r²SCAN+rVV10 run on P21/c Hf0.5Zr0.5O2 with C substituting on 1.56% of anion sites, charge-balanced by O vacancies at 1.56% site concentration, cell and ions relaxed to zero stress, single Hf16Zr16CO62 SQS cell finished: crystallographic density = 7.924 g/cm3, effective polar-mode frequency = 350 cm-1
r²SCAN+rVV10 run on N-doped tetragonal (P42/nmc) Hf0.5Zr0.5O2 with N on 3.12% of anion sites and charge-compensating O vacancies on 1.56% of O sites, in-plane lattice fixed to the polar phase's (111) plane at 0% biaxial strain, most stable orientation of this phase, one Hf16Zr16O61N2 special quasirandom structure finished: crystallographic density = 8.284 g/cm3, effective polar-mode frequency = 185 cm-1
rev-vdW-DF2 run on solid Cu(C8H23Si3)(C11H20N2) (C8H23Si3 has SMILES CC[Si-]([Si](C)(C)C)[Si](C)(C)C, C11H20N2 has SMILES CC(C)(C)n1[c-][n+](C(C)(C)C)cc1), P-1 molecular crystal with 2 formula units in the primitive unit cell finished: dens. = 1.165 g/cm3, wavenumber of the softest optical mode at Γ = 21 cm-1
r²SCAN+rVV10 run on monoclinic Hf0.5Zr0.5O2 (P21/c) alloyed with Ga and P at 3.12% and 3.12% of the metal sites, respectively, cell and ions relaxed to zero stress, single Hf15Zr15GaPO64 SQS cell finished: crystallographic density = 7.723 g/cm3, effective polar-mode frequency = 344 cm-1
rev-vdW-DF2 run on solid Fe(C14H16) (C14H16 has SMILES CC(CCc1ccc[cH-]1)c1ccc[cH-]1), molecular crystal, space group P21/c, 4 formula units per primitive cell finished: dens. = 1.496 g/cm3, unique-axis lattice constant = 7.582 Å, wavenumber of the softest optical mode at Γ = 35 cm-1
GGA-PBEsol run on amorphous Ru50Ta50, melt-quenched (remark: a learned potential made the glass) finished: mass-to-volume ratio m/V = 14.8 g/cm3
r²SCAN+rVV10 run on polar orthorhombic (Pca21) HfO2 with Lu on 6.25% of the cation sites and compensating vacancies on 1.56% of the O sites, (111)-oriented film at 0% biaxial strain, single Hf30Lu2O63 special quasirandom structure finished: crystallographic density = 10.432 g/cm3, effective polar-mode frequency = 307 cm-1
GGA-PBEsol run on Rh (Fm-3m, cubic), Mg randomly substituted for Rh, defect-to-lattice-site ratio 5.8:100 finished: volumetric mass density = 12.0 g/cm3, (V − V_perfect)/V_perfect at equal number of lattice sites (uncertainty ≥ 0.5 pp) = 0.9 %
rev-vdW-DF2 run on solid C8H20O2Si (SMILES CC(C)(C)[Si](O)(O)C(C)(C)C), C2/c molecular crystal with 8 formula units in the primitive unit cell finished: dens. = 1.130 g/cm3, unique-axis lattice constant = 10.372 Å
GGA-PBEsol run on cobalt silicide CoSi2 (Fm-3m, cubic), Al randomly substituted for Si, Si-site fraction 4%, overall site fraction 2.9/100 finished: volumetric mass density = 5.06 g/cm3, (V − V_perfect)/V_perfect at equal number of lattice sites (uncertainty ≥ 0.5 pp) = 0.6 %
GGA-PBEsol run on CaSi (Cmcm), randomly placed Si atoms on Ca sites, 6.2 per 100 lattice sites, or 12% of the Ca sites (remark: many defects may have changed form on relaxing) finished: volumetric mass density = 2.44 g/cm3, (V − V_perfect)/V_perfect at equal number of lattice sites (uncertainty ≥ 0.5 pp) = -1.7 %
r²SCAN+rVV10 run on tetragonal (P42/nmc) Hf0.5Zr0.5O2 co-doped with 9.38 at.% Ga and 9.38 at.% P (cation basis), cell and ions relaxed to zero stress, single Hf13Zr13Ga3P3O64 SQS cell (remark: the tetragonal cell is distorted, and is tetragonal only on average) finished: crystallographic density = 7.608 g/cm3, effective polar-mode frequency = 284 cm-1